Compound & Space group & System & Functional & Remark & Density of states within about 0.4 eV of the Fermi level [states/eV per atom] \\
\hline
trigonal ZrHfSe2Te2 & P3m1, no. 156 & lanthanum substituting for hafnium (La_Hf), 1 in 4 & PBE+D3(BJ) & doubtful: the average over energy may be far from the value at the Fermi level itself, and can even change the other way & 0.256 \\
tetragonal Sc2PCl3 & P4/mmm, no. 123 & selenium substituting for phosphorus (Se_P), 1 in 4 & AM05 & - & 0.228 \\